Simulation summary

crystal & system & functional & remark & net atomic charge of Mo from Bader analysis [e] & atomic volume of Mo from Bader analysis [Å3] & magnetic moment of the molybdenum atom, m(Mo) [μ_B] & nearest-neighbour distance from Mo [Å] \\
\hline
Mo-for-Ta substitution in amorphous Ta4N & mean over sites & DFT-r2SCAN & a learned potential made the glass & -0.23 & 17.9 & 0.0 & 2.16 \\